DFT results

r2SCAN+rVV10 predicts that Na4ZnP2 (R-3m, rhombohedral) has an electron effective mass mn* (density of states) of 0.24 m_e, a 300 K effective density of conduction-band states NC of 2.9e+18 per cm³, a gap to the next-higher conduction band of 2.22 eV, a hole effective mass of 1.5 m_e, a valence-band density-of-states effective mass of 3.6 m_e and a valence-band effective DOS at 300 K of 1.7e+20 per cm³. DFT (r2SCAN) predicts that Nd4MnOSe6 (P63mc) has an electron effective mass mn* (density of states) of 3.1 m_e, a 300 K effective density of conduction-band states NC of 1.4e+20 per cm³, an energy of the next same-spin conduction band above the lowest conduction band of 0.05 eV, a hole effective mass of 1.6 m_e, a valence-band density-of-states effective mass of 3.1 m_e and a valence-band effective DOS at 300 K of 1.4e+20 per cm³. r2SCAN+rVV10 predicts that C14H10N2O9Zn (C2/c, monoclinic) has an electron effective mass mn* (density of states) of 5.1 m_e, a 300 K effective density of conduction-band states NC of 2.9e+20 per cm³, a gap to the next-higher conduction band of 0.00 eV, a hole effective mass of 22 m_e, a valence-band density-of-states effective mass of 17 m_e and a valence-band effective DOS at 300 K of 1.7e+21 per cm³. r2SCAN+U gives RbBaMnO4 (Pnma) an electron effective mass mn* (density of states) of 5.2 m_e, a 300 K effective density of conduction-band states NC of 3e+20 per cm³, an energy of the next same-spin conduction band above the lowest conduction band of 0.00 eV, a ΔE from CBM to opposite-spin CBM of 0.81 eV, a hole effective mass of 4.7 m_e and a valence-band density-of-states effective mass of 3.4 m_e. r2SCAN+rVV10 predicts that CsScBr4 (C2/c, monoclinic) has an electron effective mass mn* (density of states) of 9.7 m_e, a 300 K effective density of conduction-band states NC of 7.5e+20 per cm³, a gap to the next-higher conduction band of 0.00 eV, a hole effective mass of 2.7 m_e, a valence-band density-of-states effective mass of 5.5 m_e and a valence-band effective DOS at 300 K of 3.2e+20 per cm³. DFT (r2SCAN) gives CuCrSe2 (R3m) an electron effective mass mn* (density of states) of 7.6 m_e, a 300 K effective density of conduction-band states NC of 5.3e+20 per cm³, an energy of the next same-spin conduction band above the lowest conduction band of 0.55 eV, a hole effective mass of 0.87 m_e, a valence-band density-of-states effective mass of 1.2 m_e and a valence-band effective DOS at 300 K of 3.4e+19 per cm³. DFT (r2SCAN) predicts that Ba3CaOs2O9 (P-3m1) has an electron effective mass mn* (density of states) of 3.8 m_e, a 300 K effective density of conduction-band states NC of 1.9e+20 per cm³, an energy of the next same-spin conduction band above the lowest conduction band of 0.20 eV, a hole effective mass of 2.5 m_e, a valence-band density-of-states effective mass of 6.5 m_e and a valence-band effective DOS at 300 K of 4.2e+20 per cm³. DFT (r2SCAN) predicts that K2Pu3O8(TeO3)2 (P-1) has an electron effective mass mn* (density of states) of 14 m_e, a 300 K effective density of conduction-band states NC of 1.3e+21 per cm³, an energy of the next same-spin conduction band above the lowest conduction band of 0.00 eV, a ΔE from CBM to opposite-spin CBM of 0.38 eV, a hole effective mass of 4.7 m_e and a valence-band density-of-states effective mass of 6.2 m_e. r2SCAN+rVV10 gives C14H10BrNS (P-1, triclinic) an electron effective mass mn* (density of states) of 4.0 m_e, a 300 K effective density of conduction-band states NC of 2e+20 per cm³, a gap to the next-higher conduction band of 0.07 eV, a hole effective mass of 2.8 m_e, a valence-band density-of-states effective mass of 3.2 m_e and a valence-band effective DOS at 300 K of 1.5e+20 per cm³. r2SCAN+U predicts that MgFe4(PO4)4 (P-1, triclinic) has an electron effective mass mn* (density of states) of 27 m_e, a 300 K effective density of conduction-band states NC of 3.5e+21 per cm³, an energy of the next same-spin conduction band above the lowest conduction band of 0.10 eV, a hole effective mass of 26 m_e, a valence-band density-of-states effective mass of 21 m_e and a valence-band effective DOS at 300 K of 2.4e+21 per cm³. r2SCAN+rVV10 predicts that Si6O7Cl10 (P21/m, monoclinic) has an electron effective mass mn* (density of states) of 0.53 m_e, a 300 K effective density of conduction-band states NC of 9.8e+18 per cm³, a gap to the next-higher conduction band of 0.15 eV, a hole effective mass of 4.1 m_e, a valence-band density-of-states effective mass of 4.1 m_e and a valence-band effective DOS at 300 K of 2.1e+20 per cm³. DFT (r2SCAN) predicts that La5O4(TeO3)2Cl3 (C2/m, monoclinic) has an electron effective mass mn* (density of states) of 3.4 m_e, a 300 K effective density of conduction-band states NC of 1.6e+20 per cm³, a gap to the next-higher conduction band of 0.44 eV, a hole effective mass of 3.3 m_e, a valence-band density-of-states effective mass of 5.5 m_e and a valence-band effective DOS at 300 K of 3.2e+20 per cm³. r2SCAN+rVV10 gives Na4BaSb2 (R-3m, rhombohedral) an electron effective mass mn* (density of states) of 0.86 m_e, a 300 K effective density of conduction-band states NC of 2e+19 per cm³, a gap to the next-higher conduction band of 0.45 eV, a hole effective mass of 0.71 m_e, a valence-band density-of-states effective mass of 2.0 m_e and a valence-band effective DOS at 300 K of 7.3e+19 per cm³. r2SCAN+rVV10 predicts that KDyMgCl6 (P-31c, trigonal) has an electron effective mass mn* (density of states) of 5.7 m_e, a 300 K effective density of conduction-band states NC of 3.4e+20 per cm³, a gap to the next-higher conduction band of 0.00 eV, a hole effective mass of 7.3 m_e, a valence-band density-of-states effective mass of 13 m_e and a valence-band effective DOS at 300 K of 1.2e+21 per cm³. DFT (r2SCAN) gives BaSc2(P2O7)2 (P-1, triclinic) an electron effective mass mn* (density of states) of 11 m_e, a 300 K effective density of conduction-band states NC of 8.9e+20 per cm³, a gap to the next-higher conduction band of 0.00 eV, a hole effective mass of 7.8 m_e, a valence-band density-of-states effective mass of 9.9 m_e and a valence-band effective DOS at 300 K of 7.8e+20 per cm³. DFT (r2SCAN) gives Ag3BiO3 (I41, tetragonal) an electron effective mass mn* (density of states) of 2.4 m_e, a 300 K effective density of conduction-band states NC of 9.6e+19 per cm³, a gap to the next-higher conduction band of 0.10 eV, a hole effective mass of 5.1 m_e, a valence-band density-of-states effective mass of 7.3 m_e and a valence-band effective DOS at 300 K of 4.9e+20 per cm³. DFT (r2SCAN) gives LiCa2CoN2 (P42/mnm, tetragonal) an electron effective mass mn* (density of states) of 4.6 m_e, a 300 K effective density of conduction-band states NC of 2.5e+20 per cm³, an energy of the next same-spin conduction band above the lowest conduction band of 0.00 eV, a ΔE from CBM to opposite-spin CBM of 0.12 eV, a hole effective mass of 6.3 m_e and a valence-band density-of-states effective mass of 6.8 m_e. r2SCAN+rVV10 predicts that AlNb4Te4Se4 (F-43m, cubic) has an electron effective mass mn* (density of states) of 2.5 m_e, a 300 K effective density of conduction-band states NC of 9.7e+19 per cm³, an energy of the next same-spin conduction band above the lowest conduction band of 0.23 eV, a ΔE from CBM to opposite-spin CBM of 0.12 eV, a hole effective mass of 6.2 m_e and a valence-band density-of-states effective mass of 6.3 m_e. r2SCAN+U predicts that PbMgCoF6 (P-31c) has an electron effective mass mn* (density of states) of 26 m_e, a 300 K effective density of conduction-band states NC of 3.3e+21 per cm³, an energy of the next same-spin conduction band above the lowest conduction band of 0.00 eV, a ΔE from CBM to opposite-spin CBM of 0.57 eV, a hole effective mass of 4.6 m_e and a valence-band density-of-states effective mass of 3.9 m_e. DFT (r2SCAN) predicts that Ag2CuPt2O6 (C2/m, monoclinic) has an electron effective mass mn* (density of states) of 2.3 m_e, a 300 K effective density of conduction-band states NC of 8.9e+19 per cm³, an energy of the next same-spin conduction band above the lowest conduction band of 0.21 eV, a hole effective mass of 4.8 m_e, a valence-band density-of-states effective mass of 6.6 m_e and a valence-band effective DOS at 300 K of 4.2e+20 per cm³. DFT (r2SCAN) predicts that ZnAl2Se4 (I-42m, tetragonal) has an electron effective mass mn* (density of states) of 0.21 m_e, a 300 K effective density of conduction-band states NC of 2.4e+18 per cm³, a gap to the next-higher conduction band of 0.19 eV, a hole effective mass of 0.78 m_e, a valence-band density-of-states effective mass of 3.6 m_e and a valence-band effective DOS at 300 K of 1.7e+20 per cm³. r2SCAN+rVV10 predicts that C12H10BiI3N2 (P-1) has an electron effective mass mn* (density of states) of 6.5 m_e, a 300 K effective density of conduction-band states NC of 4.2e+20 per cm³, a gap to the next-higher conduction band of 0.00 eV, a hole effective mass of 5.2 m_e, a valence-band density-of-states effective mass of 6.8 m_e and a valence-band effective DOS at 300 K of 4.5e+20 per cm³. r2SCAN+U predicts that Co3F8·2H2O (P-1, triclinic) has an electron effective mass mn* (density of states) of 15 m_e, a 300 K effective density of conduction-band states NC of 1.4e+21 per cm³, an energy of the next same-spin conduction band above the lowest conduction band of 0.06 eV, a ΔE from CBM to opposite-spin CBM of 0.03 eV, a hole effective mass of 27 m_e and a valence-band density-of-states effective mass of 14 m_e. r2SCAN+U predicts that Cs2MnP4O12 (P21/c, monoclinic) has an electron effective mass mn* (density of states) of 0.50 m_e, a 300 K effective density of conduction-band states NC of 8.8e+18 per cm³, an energy of the next same-spin conduction band above the lowest conduction band of 0.70 eV, a hole effective mass of 48 m_e, a valence-band density-of-states effective mass of 14 m_e and a valence-band effective DOS at 300 K of 1.3e+21 per cm³.